First-principles data

At the r2SCAN+rVV10 level, cubic CdTe(111)B with a hexagonal BN(0001) overlayer, fit 3 shows a separation work of 0.332 J/m2, a shortest interatomic distance across the interface of 2.57 Å and an interface dipole of -0.728 eV. According to r2SCAN+rVV10, Pmn21 AgCu2PS4(010) on P21/c HfO2(111) has a separation work of 0.648 J/m2, a shortest interatomic distance across the interface of 2.01 Å and an interface dipole of 0.216 eV. According to r2SCAN+rVV10 with HSE06 band edges, cubic LaRu2(111) on top of trigonal HfS2(0001) (remark: this method failed a lab check: a barrier's change between two metals on one substrate) has an electron injection barrier of 0.226 eV and a hole injection barrier of 1.62 eV. According to r2SCAN+rVV10, F-43m AlAs(110) on C2/m Y2Si2O7(110) has a separation work of 0.857 J/m2, a shortest interatomic distance across the interface of 1.86 Å and an interface dipole of 1.28 eV. According to r2SCAN+rVV10, orthorhombic Sc2S3(001) with a fcc Ag(111) overlayer has a shortest interatomic distance across the interface of 2.55 Å and an interface dipole of 0.257 eV. At the r2SCAN+rVV10 level, orthorhombic Ir3Si4(100) with a FeB-type ZrGe(001) overlayer shows a separation work of 2.49 J/m2, a shortest interatomic distance across the interface of 2.46 Å and a ΔΦ (film relative to the substrate) of -0.860 eV. At the r2SCAN level, trinickel silicide (Ni3Si) (Pm-3m) shows a bulk elastic modulus of 241 GPa. According to r2SCAN+rVV10, cubic CdS(100) with a rhombohedral CuGaO2(01-12) overlayer has a separation work of 0.646 J/m2, a shortest interatomic distance across the interface of 2.26 Å and an interface dipole of 0.221 eV. According to r2SCAN+rVV10, Ni(001) on Ta2O5(111) (B-type pentoxide structure) has a metal–substrate distance of 1.43 Å. At the r2SCAN+rVV10 level, R-3m Ge4As2Te7(0001) on P63mc PbI2(0001) [4H polytype], fit 2 shows a separation work of 0.196 J/m2, a shortest interatomic distance across the interface of 3.83 Å and an interface dipole of 0.00699 eV. According to r2SCAN, GaGeO3 (P21/c) has a bulk elastic modulus of 106 GPa. At the r2SCAN+rVV10 level, F-43m InSb(100) on P21/c TaON(11-1) shows a separation work of 0.513 J/m2, a shortest interatomic distance across the interface of 2.21 Å and an interface dipole of 0.0660 eV. At the r2SCAN+rVV10 level, Im-3m Mo(100) on Fm-3m CsH(100) (remark: this method failed a lab check: work of separation) shows a separation work of 1.18 J/m2. According to r2SCAN+rVV10, fcc Cu(110) with a tetragonal Ni3P(110) overlayer, fit 3 has a separation work of 2.92 J/m2, a shortest interatomic distance across the interface of 2.25 Å and a ΔΦ (film relative to the substrate) of 0.358 eV. According to r2SCAN+rVV10 with HSE06 band edges, δ-Ni2Si(001) on top of tetragonal LiOH(001) (remark: this method failed a lab check: a barrier's change between two metals on one substrate) has an electron injection barrier of 2.12 eV and a hole injection barrier of 4.07 eV. At the r2SCAN+rVV10 level, orthorhombic antiperovskite Ba3GeO(010) with a D03 LaMg3(100) overlayer (remark: this method failed a lab check: work of separation) shows a separation work of 1.06 J/m2.